First-principles data

We ran LAK on Al2Ti (space group Cmmm) (with the a axis shorter than b) (remark: not checked against measurements) and found that its ballistic conductance per area (across the (111) plane) is 0.417 ×10¹⁵ S/m² and its ballistic conductance per area (mean over all planes) is 0.399 ×10¹⁵ S/m².
We ran HSE06 hybrid DFT on Pd2YSi (space group Pnma) (structure relaxed with r2SCAN, axes chosen so that a > b > c) and found that its ballistic conductance per area (across the (111) plane) is 0.230 ×10¹⁵ S/m².
We ran r²SCAN with spin–orbit coupling on Al2SrGe2 (space group P-3m1) (r2SCAN-optimized geometry) (remark: its Fermi surface is small, so slight doping could change this greatly; it has a gap, or nearly one, in some functional, so may be no metal) and found that its ballistic conductance per area (across the (0001) plane) is 0.0185 ×10¹⁵ S/m², its ballistic conductance per area (across the (10-10) plane) is 0.0337 ×10¹⁵ S/m², its ballistic conductance per area (across the (11-20) plane) is 0.0339 ×10¹⁵ S/m² and its ballistic conductance per area (across the (10-11) plane) is 0.0321 ×10¹⁵ S/m².
We ran r²SCAN with spin–orbit coupling on OsTiSi (space group Ima2) (structure optimized with r2SCAN, axes chosen so that b > a > c) and found that its ballistic conductance per area (across the (111) plane) is 0.212 ×10¹⁵ S/m².
We ran LAK on CoMoB (space group Pnma) (crystal structure from r2SCAN, cell edges b, a, c in order of increasing length) and found that its ballistic conductance per area (across the (111) plane) is 0.231 ×10¹⁵ S/m².
When Re4YSi2 (space group P42/mnm) (r2SCAN-optimized geometry) is calculated with r2SCAN meta-GGA, the ballistic conductance per area (across the (001) plane) is 0.594 ×10¹⁵ S/m², the ballistic conductance per area (across the (100) plane) is 0.378 ×10¹⁵ S/m², the ballistic conductance per area (across the (110) plane) is 0.357 ×10¹⁵ S/m², the ballistic conductance per area (across the (101) plane) is 0.570 ×10¹⁵ S/m² and the ballistic conductance per area (across the (111) plane) is 0.544 ×10¹⁵ S/m².
We ran r2SCAN meta-GGA on RhTaP (space group Pnma) (crystal structure from r2SCAN, cell edges b, a, c in order of increasing length) and found that its ballistic conductance per area (across the (111) plane) is 0.478 ×10¹⁵ S/m².
We ran LAK on Pd5HgSe (space group P4/mmm) (r2SCAN structure) and found that its ballistic conductance per area (across the (001) plane) is 0.264 ×10¹⁵ S/m², its ballistic conductance per area (across the (100) plane) is 0.293 ×10¹⁵ S/m², its ballistic conductance per area (across the (110) plane) is 0.303 ×10¹⁵ S/m², its ballistic conductance per area (across the (101) plane) is 0.304 ×10¹⁵ S/m² and its ballistic conductance per area (across the (111) plane) is 0.303 ×10¹⁵ S/m².
When LaRu2Al2B (space group P4/mmm) (r2SCAN structure) is calculated with r2SCAN meta-GGA, the ballistic conductance per area (across the (001) plane) is 0.341 ×10¹⁵ S/m², the ballistic conductance per area (across the (100) plane) is 0.283 ×10¹⁵ S/m², the ballistic conductance per area (across the (110) plane) is 0.272 ×10¹⁵ S/m², the ballistic conductance per area (across the (101) plane) is 0.321 ×10¹⁵ S/m² and the ballistic conductance per area (across the (111) plane) is 0.301 ×10¹⁵ S/m².
We ran DFT (PBEsol) on K3Au5In (space group Imma) (r2SCAN structure, axes a < c < b) and found that its ballistic conductance per area (across the (001) plane) is 0.178 ×10¹⁵ S/m², its ballistic conductance per area (across the (100) plane) is 0.236 ×10¹⁵ S/m², its ballistic conductance per area (across the (010) plane) is 0.178 ×10¹⁵ S/m², its ballistic conductance per area (across the (110) plane) is 0.237 ×10¹⁵ S/m², its ballistic conductance per area (across the (101) plane) is 0.218 ×10¹⁵ S/m² and its ballistic conductance per area (across the (011) plane) is 0.176 ×10¹⁵ S/m².
We ran DFT (PBEsol) on NaCl-type BiLa (r2SCAN-optimized geometry) (remark: without dispersion, so weakly bound layers or chains may lie too far apart) and found that its ballistic conductance per area (across the (001) plane) is 0.0627 ×10¹⁵ S/m², its ballistic conductance per area (across the (110) plane) is 0.0648 ×10¹⁵ S/m² and its ballistic conductance per area (across the (111) plane) is 0.0668 ×10¹⁵ S/m².
When InZr3 (space group Pm-3m) (r2SCAN-optimized geometry) is calculated with HSE06 hybrid DFT, the ballistic conductance per area (across the (001) plane) is 0.505 ×10¹⁵ S/m², the ballistic conductance per area (across the (110) plane) is 0.507 ×10¹⁵ S/m² and the ballistic conductance per area (across the (111) plane) is 0.491 ×10¹⁵ S/m².
We ran LAK on CoW2B2 (space group Immm) (crystal structure from r²SCAN, cell edges a, b, c in order of increasing length) and found that its ballistic conductance per area (across the (001) plane) is 0.552 ×10¹⁵ S/m², its ballistic conductance per area (across the (100) plane) is 0.729 ×10¹⁵ S/m², its ballistic conductance per area (across the (010) plane) is 0.858 ×10¹⁵ S/m², its ballistic conductance per area (across the (110) plane) is 0.760 ×10¹⁵ S/m², its ballistic conductance per area (across the (101) plane) is 0.703 ×10¹⁵ S/m² and its ballistic conductance per area (across the (011) plane) is 0.783 ×10¹⁵ S/m².
When Au7Rb3 (space group Cmmm) (relaxed using the r2SCAN functional, a the shortest axis and b the longest) is calculated with HSE06 hybrid DFT, the ballistic conductance per area (across the (111) plane) is 0.218 ×10¹⁵ S/m².
We ran LAK on CuYAs2 (space group P4/nmm) (r2SCAN-optimized geometry) and found that its ballistic conductance per area (across the (001) plane) is 0.0750 ×10¹⁵ S/m², its ballistic conductance per area (across the (100) plane) is 0.490 ×10¹⁵ S/m², its ballistic conductance per area (across the (110) plane) is 0.420 ×10¹⁵ S/m², its ballistic conductance per area (across the (101) plane) is 0.457 ×10¹⁵ S/m² and its ballistic conductance per area (across the (111) plane) is 0.405 ×10¹⁵ S/m².
We ran LAK on Zn4Pd13La6 (space group Im-3m) (r2SCAN-optimized geometry) and found that its ballistic conductance per area (across the (001) plane) is 0.283 ×10¹⁵ S/m², its ballistic conductance per area (across the (110) plane) is 0.286 ×10¹⁵ S/m² and its ballistic conductance per area (across the (111) plane) is 0.287 ×10¹⁵ S/m².
When BaAg2Ge2 (space group I4/mmm) (r2SCAN structure) is calculated with DFT (PBEsol), the ballistic conductance per area (across the (001) plane) is 0.596 ×10¹⁵ S/m², the ballistic conductance per area (across the (100) plane) is 0.439 ×10¹⁵ S/m², the ballistic conductance per area (across the (110) plane) is 0.431 ×10¹⁵ S/m², the ballistic conductance per area (across the (101) plane) is 0.467 ×10¹⁵ S/m² and the ballistic conductance per area (across the (111) plane) is 0.449 ×10¹⁵ S/m².
We ran DFT (PBEsol) on AlAuLa (space group Pnma) (relaxed using the r2SCAN functional, b the shortest axis and a the longest) and found that its ballistic conductance per area (across the (111) plane) is 0.424 ×10¹⁵ S/m².
When TiSb2 (space group I4/mcm) (r2SCAN-optimized geometry) is calculated with HSE06 hybrid DFT, the ballistic conductance per area (across the (001) plane) is 0.116 ×10¹⁵ S/m², the ballistic conductance per area (across the (100) plane) is 0.0962 ×10¹⁵ S/m², the ballistic conductance per area (across the (110) plane) is 0.0951 ×10¹⁵ S/m², the ballistic conductance per area (across the (101) plane) is 0.112 ×10¹⁵ S/m² and the ballistic conductance per area (across the (111) plane) is 0.111 ×10¹⁵ S/m².
We ran LAK on Os4LaSb12 (space group Im-3) (r2SCAN-optimized geometry) and found that its ballistic conductance per area (across the (001) plane) is 0.188 ×10¹⁵ S/m², its ballistic conductance per area (across the (110) plane) is 0.198 ×10¹⁵ S/m² and its ballistic conductance per area (across the (111) plane) is 0.205 ×10¹⁵ S/m².
We ran HSE06 hybrid DFT on Cd2Ca (space group Imma) (crystal structure from r²SCAN, cell edges a, b, c in order of increasing length) and found that its ballistic conductance per area (across the (001) plane) is 0.513 ×10¹⁵ S/m², its ballistic conductance per area (across the (100) plane) is 0.489 ×10¹⁵ S/m², its ballistic conductance per area (across the (010) plane) is 0.534 ×10¹⁵ S/m², its ballistic conductance per area (across the (110) plane) is 0.511 ×10¹⁵ S/m², its ballistic conductance per area (across the (101) plane) is 0.511 ×10¹⁵ S/m² and its ballistic conductance per area (across the (011) plane) is 0.534 ×10¹⁵ S/m².
We ran DFT (PBEsol) on C15 CaAl2 (remark: not checked against measurements) and found that its ballistic conductance per area (across the (001) plane) is 0.667 ×10¹⁵ S/m², its ballistic conductance per area (across the (110) plane) is 0.663 ×10¹⁵ S/m², its ballistic conductance per area (across the (111) plane) is 0.617 ×10¹⁵ S/m² and its ballistic conductance per area (mean over all planes) is 0.660 ×10¹⁵ S/m².
When AlB2-type ZrB2 (r2SCAN-optimized geometry) is calculated with r2SCAN meta-GGA, the ballistic conductance per area (across the (0001) plane) is 0.307 ×10¹⁵ S/m², the ballistic conductance per area (across the (10-10) plane) is 0.330 ×10¹⁵ S/m², the ballistic conductance per area (across the (11-20) plane) is 0.332 ×10¹⁵ S/m² and the ballistic conductance per area (across the (10-11) plane) is 0.329 ×10¹⁵ S/m².
When InPtLu (space group P-62m) (r2SCAN-optimized geometry) is calculated with LAK, the ballistic conductance per area (across the (0001) plane) is 0.641 ×10¹⁵ S/m², the ballistic conductance per area (across the (10-10) plane) is 0.371 ×10¹⁵ S/m², the ballistic conductance per area (across the (11-20) plane) is 0.379 ×10¹⁵ S/m² and the ballistic conductance per area (across the (10-11) plane) is 0.627 ×10¹⁵ S/m².
When GaYI (space group P-3m1) (r2SCAN-optimized geometry) is calculated with r²SCAN with spin–orbit coupling (remark: without dispersion, so weakly bound layers or chains may lie too far apart), the ballistic conductance per area (across the (0001) plane) is 0.0298 ×10¹⁵ S/m², the ballistic conductance per area (across the (10-10) plane) is 0.0827 ×10¹⁵ S/m², the ballistic conductance per area (across the (11-20) plane) is 0.0823 ×10¹⁵ S/m² and the ballistic conductance per area (across the (10-11) plane) is 0.0808 ×10¹⁵ S/m².
We ran r2SCAN meta-GGA on Pd2LaSi2 (space group I4/mmm) (r2SCAN-optimized geometry) and found that its ballistic conductance per area (across the (001) plane) is 0.734 ×10¹⁵ S/m², its ballistic conductance per area (across the (100) plane) is 0.525 ×10¹⁵ S/m², its ballistic conductance per area (across the (110) plane) is 0.514 ×10¹⁵ S/m², its ballistic conductance per area (across the (101) plane) is 0.585 ×10¹⁵ S/m² and its ballistic conductance per area (across the (111) plane) is 0.545 ×10¹⁵ S/m².
We ran HSE06 hybrid DFT on ScRuSi (space group Pnma) (r2SCAN structure, axes b < a < c) and found that its ballistic conductance per area (across the (001) plane) is 0.529 ×10¹⁵ S/m², its ballistic conductance per area (across the (100) plane) is 0.373 ×10¹⁵ S/m², its ballistic conductance per area (across the (010) plane) is 0.639 ×10¹⁵ S/m², its ballistic conductance per area (across the (110) plane) is 0.578 ×10¹⁵ S/m², its ballistic conductance per area (across the (101) plane) is 0.467 ×10¹⁵ S/m² and its ballistic conductance per area (across the (011) plane) is 0.640 ×10¹⁵ S/m².
We ran HSE06 hybrid DFT on Cu2BaP4 (space group Fddd) (crystal structure from r²SCAN, cell edges a, b, c in order of increasing length) (remark: its Fermi surface is small, so slight doping could change this greatly) and found that its ballistic conductance per area (across the (111) plane) is 0.0245 ×10¹⁵ S/m².
When AgYSi (space group P-62m) (r2SCAN-optimized geometry) is calculated with r²SCAN with spin–orbit coupling, the ballistic conductance per area (across the (0001) plane) is 0.101 ×10¹⁵ S/m², the ballistic conductance per area (across the (10-10) plane) is 0.0563 ×10¹⁵ S/m², the ballistic conductance per area (across the (11-20) plane) is 0.0555 ×10¹⁵ S/m² and the ballistic conductance per area (across the (10-11) plane) is 0.0917 ×10¹⁵ S/m².
We ran r²SCAN with spin–orbit coupling on PdNiAs (space group P-62m) (r2SCAN-optimized geometry) and found that its ballistic conductance per area (across the (0001) plane) is 0.609 ×10¹⁵ S/m², its ballistic conductance per area (across the (10-10) plane) is 0.558 ×10¹⁵ S/m², its ballistic conductance per area (across the (11-20) plane) is 0.577 ×10¹⁵ S/m² and its ballistic conductance per area (across the (10-11) plane) is 0.585 ×10¹⁵ S/m².
When TiRhSi (space group Pnma) (r2SCAN structure, axes b < a < c) is calculated with r²SCAN with spin–orbit coupling, the ballistic conductance per area (across the (001) plane) is 0.509 ×10¹⁵ S/m², the ballistic conductance per area (across the (100) plane) is 0.390 ×10¹⁵ S/m², the ballistic conductance per area (across the (010) plane) is 0.497 ×10¹⁵ S/m², the ballistic conductance per area (across the (110) plane) is 0.462 ×10¹⁵ S/m², the ballistic conductance per area (across the (101) plane) is 0.467 ×10¹⁵ S/m² and the ballistic conductance per area (across the (011) plane) is 0.506 ×10¹⁵ S/m².
We ran r²SCAN with spin–orbit coupling on Rh3Li (space group Imm2) (relaxed using the r2SCAN functional, a the shortest axis and b the longest) and found that its ballistic conductance per area (across the (111) plane) is 1.29 ×10¹⁵ S/m².